crystal & space group & case & method & calculated direct gap E$_{g}$,dir [eV] \\
\hline
Cd$_{4}$SeTe$_{3}$ & Pmm2, No. 25 & - & HSE06@PBE & 1.177 \\
K$_{2}$Zn$_{3}$N$_{2}$Te & P6/mmm, No. 191 & under an applied pressure of 1.5 GPa & DFT-HSE06 & 1.901 \\